DFT results

According to PW91, Ga2CaAs2 in R-3m (remark: doubtful: it includes the strain energy of another functional's geometry) has a heat of formation of -0.65 eV atom⁻¹.

According to r²SCAN, ordered Sc0.5In0.5N in Pmmn has a heat of formation of -1.05 eV atom⁻¹.